First-principles data

HfZn3Ga3 (space group P4/mmm), (112) surface | DFT-r2SCAN | electron work function: 4.16 eV
Fe5AlSi4 (iron aluminum silicide) (space group P212121), (001) surface | DFT-r2SCAN | specific surface energy: 2.04 J m-2
CsCoAlF6 (cesium cobalt aluminum fluoride) (space group Imma), (011) surface | DFT-r2SCAN | specific surface energy: 0.56 J m-2
CsHgTe (cesium mercury telluride) (space group Immm) | r²SCAN+rVV10 | calculated electronic band gap: 0.73 eV
HgZn2Te2Se (space group Cmc21) | r²SCAN+rVV10 | enthalpy of formation: -0.46 eV atom⁻¹
rock-salt NaF (space group Fm-3m) | AFQMC on cohesion (with the RPA's size correction) | auxiliary-field QMC cohesive energy E_coh: 4.014 eV atom⁻¹ | correlation share of E_coh: 28 % [measured: cohesive energy 760 kJ/mol (atomization energy of the solid, per formula unit)]
As2O5 (space group P212121) | DFT-HSE06 | calculated smallest direct gap: 3.75 eV
InMo3Te3 (indium molybdenum telluride) (space group P63/m) | HSE06 with spin-orbit coupling | Eg(HSE06) − Eg(HSE06+SOC): 0.00 eV
BiFeO3 (space group P4mm) | HSE06 fit to orders, Monte Carlo (remark: classical, and 386 K with the quantum factor) | T_N from exchange constants fitted to HSE06 energies of spin configurations: 275 K [measured: BiFeO3 (R3c): Néel temperature 370 °C, or 643 K (G-type)]
Al3CrO6 (aluminum chromium oxide) (space group R3) | DFT-HSE06 | calculated electronic band gap: 5.45 eV
SnWO4 (tin tungsten oxide) (space group Pnna) | GW (G0W0@HSE06) | calculated electronic band gap: 2.77 eV [measured: band gap 1.7 eV (α (orthorhombic), indirect, approximate)]
La3Th3Si4 (space group Amm2) | derived from the RPA on the volume (on r²SCAN's orbitals) | RPA partial density of Th: 4.37 g/cc
Cu2NiSiO5 (space group C2/m) | DFT-HSE06 | calculated electronic band gap: 3.53 eV
In4AsP3 (space group Amm2) | r²SCAN+rVV10 | cell volume per atom: 26.1 Å³/atom
chalcopyrite MgSiP2 | DFT-r2SCAN | shear modulus: 38 GPa | Young's modulus: 98 GPa
double perovskite Ba2MnMoO6 (space group Fm-3m) | r²SCAN+U | enthalpy of formation: -2.66 eV atom⁻¹